DFT results

| formula | system | method | remark | log10(equilibrium coverage) of the molecularly adsorbed species at 250 °C, as a fraction of sites and with reactions neglected |
|---|---|---|---|---|
| amorphous HfO$_2$ with 6.7 OH/nm² | tris(methylcyclopentadienyl)yttrium adsorbed on a full inhibitor layer of (dimethylamino)trimethylsilane (bound by SiMe3(NMe2) + H* → SiC3H9* + C2H7N; 2.5 per nm²), less one molecule per cell,, cell footprint 1.19 nm², gas pressure set to 10 Pa | transition-state theory on r2SCAN+rVV10 | not checked against measurements; one patch of a glass that a learned potential made; with estimated vibrations | -4.7 |